Simulation summary

At the r²SCAN level, the (001) face of phosphorus pentabromide (space group Pbcm) (thickness t = 8.4 Å) shows an electron affinity (EA) of 4.31 eV.
According to GGA-PBEsol, the (001) face of tin dioxide (space group Fd-3m) (thickness t = 8.9 Å) has an electron affinity (EA) of 5.22 eV. Experimentally, SnO2 (phase not stated) has an electron affinity of 4.3 eV (conduction band minimum relative to vacuum).
At the r²SCAN level, B-site Ga in a sheet of AgBSe2 (1 out of 8) (remark: doubtful) shows an electron affinity (EA) of 3.89 eV.
At the HSE06 level, Te-site Se in a sheet of germanium telluride (6.25% Se substitution) (remark: doubtful) shows an electron affinity (EA) of 3.41 eV.
At the LDA level, the (010) surface of In2AlAs3 (space group Imm2) (6.3 Å film) shows an electron affinity (EA) of 4.75 eV.
At the OFR2 level, a nanosheet of Sn4PtS8Se2 (space group Cm) (2 layers thick) (remark: doubtful: the reference from which the result counts may be unsound) shows an electron affinity (EA) of 4.79 eV.
At the r²SCAN level, the (100) face of LaSeO3F (space group P-1) (thickness t = 9.2 Å) shows an electron affinity (EA) of 2.45 eV.
At the GGA-PBEsol level, the (11-20) face of RbKAg2Te2 (space group P-3m1) (thickness t = 11.8 Å) shows an electron affinity (EA) of 3.08 eV.
At the r²SCAN level, Pb substituting for Sc in a sheet of ScPS4 (1 in 6) shows an electron affinity (EA) of 6.36 eV.
According to LDA, a (11-20) film of ZnAlPS (about 13 Å thick (on the ordered crystal's own axes)) has an electron affinity (EA) of 4.22 eV.
According to r²SCAN+D3(BJ), a nanosheet of Hf2ZrS4Se2 (space group Cm) (layer number N = 1) has an electron affinity (EA) of 5.06 eV.
According to HISS, a nanosheet of orange mercuric iodide (space group I4_1/amd) (2 layers thick) has an electron affinity (EA) of 4.31 eV.
According to HSE06, the (010) face of IrSb2 (space group P2_1/c) (thickness t = 6.6 Å) has an electron affinity (EA) of 4.35 eV.
At the HISS level, a slab model of the (11-20) surface of KCuTe (around 11 Å in thickness, indices relative to the ordered structure's axes, outermost K exchanged for Na) shows an electron affinity (EA) of 2.81 eV.
At the GGA-PBEsol level, the (100) surface of AlB2N2P (space group I-4m2) (5.9 Å film) (remark: doubtful: the cells may differ in a second way, such as a distortion that only some of them made, so their differences needn't come from the stated change) shows an electron affinity (EA) of 4.04 eV.
At the HISS level, the (001) face of ScPdP (space group Pnma) (thickness t = 3.7 Å) shows an electron affinity (EA) of 3.48 eV.
According to r²SCAN+rVV10, the (10-10) face of ZrGe2O6 (space group P-31m) (thickness t = 12.7 Å) has an electron affinity (EA) of 4.09 eV.
At the HISS level, the (11-20) surface of KAsF6 (space group R-3m) (3.7 Å film) shows an electron affinity (EA) of 2.21 eV.
According to revTPSS, a nanosheet of SbSe2 (space group C2/m) (layer number N = 1) has an electron affinity (EA) of 3.94 eV.
At the r²SCAN level, the (010) face of AgCoF4 (space group Cmmm) (thickness t = 3.6 Å) (remark: not the ground state) shows an electron affinity (EA) of 6.76 eV.
According to HISS, a nanosheet of low-temperature chromium triiodide (2 layers thick) has an electron affinity (EA) of 4.65 eV.
According to r²SCAN+rVV10, the (100) face of Sr2ZnPAs (space group P2_1/m) (thickness t = 7.0 Å) has an electron affinity (EA) of 2.54 eV.
According to TASK, the (11-20) surface of NiAs-type MgTe (space group P63/mmc) (6.3 Å film) has an electron affinity (EA) of 2.89 eV.
At the rMS-RPBEl level, the (010) face of BiSb3Te6 (space group P2_1/m) (thickness t = 8.5 Å) shows an electron affinity (EA) of 4.13 eV.
At the GGA-PBEsol level, the (001) surface of BaAu2SiSe4 (space group I222) (12.4 Å film) shows an electron affinity (EA) of 3.87 eV.
According to HSE12, the (100) surface of LuScO3 (space group Pnma) (11.3 Å film) has an electron affinity (EA) of 2.06 eV.
At the r²SCAN+D4+SOC level, a nanosheet of LuH2Br (space group R-3m) (layer number N = 1) shows an electron affinity (EA) of 3.01 eV.
According to HSE06, the (110) face of scandium niobate (space group C2/m) (thickness t = 7.4 Å) has an electron affinity (EA) of 2.71 eV.
According to HSEsol, a nanosheet of TiP2O6F2 (space group P-3) (2 layers thick) has an electron affinity (EA) of 4.78 eV.
At the r²SCAN level, the (010) surface of SnSi2Ge3 (space group Cmc21) (10.5 Å film, hydrogen-capped) shows an electron affinity (EA) of 3.62 eV.
According to WC, the (11-20) face of K4HgP2 (space group R-3m) (thickness t = 14.0 Å) has an electron affinity (EA) of 1.48 eV.
At the SCAN level, the (110) face of Na2HgSe2 (space group I4/mmm) (thickness t = 9.0 Å) shows an electron affinity (EA) of 3.59 eV.